DFT results

La2InGa (P4/mmm), Zn substituting for Ga, 1 in 8 by r2SCAN+SOC (remark: doubtful: it includes the strain energy of another functional's geometry) => substitution energy 0.5 eV
NiAs-type STi, Cr atom occupying a Ti lattice site, 1 of 18 replaced by DFT-r2SCAN (remark: doubtful: the cells may be in different spin or electronic states, so their differences needn't come from the stated change) => substitution energy 1.6 eV
Mo₈TaTi₃ (Immm, orthorhombic), Cr atom occupying a Mo lattice site (next to 9 Mo, 2 Ta and 3 Ti), 1 of 24 replaced by DFT-PBEsol => substitution energy 0.5 eV
AgIr₃La₂Sb₄ (C222, orthorhombic), Sn atom occupying a Sb lattice site (site 3 of 3), 1 of 12 replaced by DFT-HSE06 (remark: doubtful: it includes the strain energy of another functional's geometry) => substitution energy 0.4 eV
BiCaIO₂ (Cmcm, orthorhombic), S atom occupying an O lattice site, 1 of 12 replaced by SevenNet-0 (machine-learned potential) => substitution energy 3.1 eV
IrSn₂ (Fm-3m, cubic), Co atom occupying an Ir lattice site, 1 of 8 replaced by SCAN (remark: doubtful: it includes the strain energy of another functional's geometry) => substitution energy 1.1 eV
Ca₄Cl₆O (P6₃mc, hexagonal), N atom occupying an O lattice site, 1 of 4 replaced by DFT-HSE06 (remark: doubtful: it includes the strain energy of another functional's geometry) => substitution energy 6.0 eV
Al₃As₈Ga₂In₃ (Cm, monoclinic), Cd atom occupying a Ga lattice site (site 1 of 2), 1 of 6 replaced by OFR2 (remark: doubtful: it includes the strain energy of another functional's geometry) => substitution energy 1.0 eV